First-principles data

The reaction Cl* + H* → HCl(g) (recombinative desorption) at two bonded surface atoms (Ga-Cl and As-H) on otherwise clean GaAs(111)A-2×2 (1.66 nm² cell) was studied in ωB97M-V//r2SCAN+rVV10 (remark: not checked against measurements), where its overall reaction energy, products separated equals 1.09 eV, its reaction energy to the adsorbed products, before desorption equals 0.83 eV and its desorption energy of the gaseous product equals 0.26 eV.
Within harmonic transition-state theory on RPBE//rev-vdW-DF2, the reaction SiH3N(CH3)2* → SiH2N(CH3)2* + H* on Si-terminated PtSi(011) (axes b < a < c) precovered with 3.8 PF3 per nm² (lateral cell area: 1.58 nm²) (remark: the layer rearranges into a lower form than its reference; counts from the reactant's rearranged layer; may be too fast, as any rise to the separated fragments isn't counted; the reactant is unbound in this method, so this means little) is found to have a base-10 logarithm of the forward reaction rate constant in s⁻¹ at 200 °C of 3.1, a base-10 logarithm of the forward reaction rate constant in s⁻¹ at 300 °C of 4.7 and a base-10 logarithm of the forward reaction rate constant in s⁻¹ at 400 °C of 5.8.
Within rev-vdW-DF2, complex of C_Se and an adjacent in-plane V_Se in a free-standing 2H-phase MoSe₂ monolayer (remark: such values missed their lab check) is found to have an ε(-/2-) − E_v of 1.79 eV, an E_c − ε(-/2-) of -0.30 eV and a CTL (-1/-2) w.r.t. vacuum of -3.74 eV.
Within ωB97X-D3(BJ), the gas-phase ligand-exchange reaction NiCl₂ + Ga(CH₃)₃ → Ni(CH₃)Cl + Ga(CH₃)₂Cl is found to have a r(Ni–Cl) of the reacting bond in the first reactant of 2.07 Å, a Mayer bond order of the reacting Ni-Cl bond in the first reactant of 1.15, a net charge on the Ni atom in reactant 1 by Hirshfeld partitioning of 0.41 e, a R_Ga–C (reacting bond in reactant 2) of 1.97 Å, a Mayer bond order of the second reactant's reacting gallium–carbon bond of 1.03 and a Hirshfeld atomic charge q(Ga) in the second reactant of 0.52 e.